Calculated properties

With PBEsol+D3, we obtain for a (100)-oriented surface of InCd₂CuS₄ in I4̄2m (5.6 Å thick layer) a theoretical lowest direct bandgap of 1.423 eV. Calculations on an arsenic-on-sulfur substitution (site 1 of 3) in Zn₅MgS₃Te₃ in P3m1 (sublattice concentration 1/9) with DFT-r2SCAN yield a substitution energy E_sub of 1.94 eV. With DFT-HSE06, we obtain for a silicon-on-aluminum substitution in Al₃CuNb₂ in R3̄m (sublattice concentration 1/12) (remark: doubtful) a substitution energy E_sub of 0.04 eV. Calculations on a neutral niobium-on-aluminum antisite in Al₂NbSr₃O₉ in P3̄m1 (45-atom simulation cell, with respect to the elemental phases) with DFT (LDA) (remark: doubtful: it includes the strain energy of another functional's geometry) yield an E_f of -3.43 eV. Calculations on the (11-20) surface of SrZn3 in R-3m (8.6 Å film) with MACE-MPA-0 (machine-learned potential) yield a γ_surf of 0.73 J/m^2. With MS0, we obtain for a neutral Mg vacancy (site 1 of 2) in Mg2Y3 in P4/mmm (40-atom cell, Y-rich) (remark: doubtful: it includes the strain energy of another functional's geometry) an E_f of 1.50 eV. Calculations on Sn₃Au₂LiSr₃ in R32 with HSEsol+SOC yield a theoretical band gap of 0.00 eV. With PET-OMat-S (machine-learned potential), we obtain for Ti₃Te in Pm3̄n a modulus of rigidity (Hill average) of 34.66 GPa, a Young's modulus E in the Hill approximation of 93.63 GPa, a second-order elastic constant C11 of 180.2 GPa, a second-order elastic constant C12 of 66.51 GPa, a second-order elastic constant C44 of 24.61 GPa and a VRH Poisson's ratio of 0.350. Calculations on AlIn₅As₂Sb₄ in Pm with HISS yield a theoretical maximum gap around the Fermi energy of 0.636 eV and a theoretical energy separation between the highest filled and lowest empty states of 0.636 eV. Calculations on BiPd₆Y in P4/mmm with BEEF-vdW yield a DOS near EF (about ±0.4 eV) of 0.458 states/eV per atom. Calculations on VNbO₅ in P2₁/m with DFT-HSE06 yield a shortest nearest-neighbor distance of 1.555 angstrom. With DFT-PBEsol, we obtain for a cadmium-on-indium substitution in InHf₃N₂ in P6₃/mmc (sublattice concentration 1/6) a DOS near EF (about ±0.4 eV) of 0.464 states/eV per atom. Calculations on the neutral copper interstitial in ZnSn₃Cd₂O₆ in Cm (periodic cell with 24 atoms) with DFT (LDA) yield a theoretical energy separation between the highest filled and lowest empty states of 0.000 eV. Calculations on a sheet of VTeSe₄ in P1̄ (1L) with HSE06+D3(BJ) yield a theoretical band gap of 0.37 eV. Calculations on a (110)-oriented surface of Ir₂TaZr in P4/mmm (4.2 Å thick layer) with HSE12s (remark: doubtful: it includes the strain energy of another functional's geometry) yield a γ_surf of 2.36 J/m^2. Calculations on a (010)-oriented surface of GaIn₂Ba in Amm2 (5.0 Å thick layer) with DFT-PBEsol yield an electron work function of 3.37 eV.